Calculated properties

MACE-MPA-0 (machine-learned potential) run on ScTaN2O in Fmmm finished: enthalpy of formation = -1.75 eV/atom
MS-PBEl run on ZnMnO2F2 in Cmmm (remark: doubtful: it includes the strain energy of another functional's geometry) finished: enthalpy of formation = -1.69 eV/atom
r²SCAN run on In3GaAl3P7 in R3m finished: enthalpy of formation = -0.52 eV/atom
GGA-PBEsol run on Ga2AlB2P5 in R3m, R3m-type order, 36% pairs of dissimilar atoms finished: enthalpy of formation = -0.20 eV/atom
RPA@r2SCAN run on Mg2ZrSnN4 in P2/m finished: enthalpy of formation = -0.94 eV/atom
r²SCAN run on Ca2Ag5Al2 in P4/mmm finished: enthalpy of formation = -0.20 eV/atom
r²SCAN run on Mg2YSbO6 in R3 finished: enthalpy of formation = -2.81 eV/atom
HSE run on Sr2Ni4Mg3Zn3 in Cmmm (remark: doubtful: it includes the strain energy of another functional's geometry) finished: enthalpy of formation = -0.12 eV/atom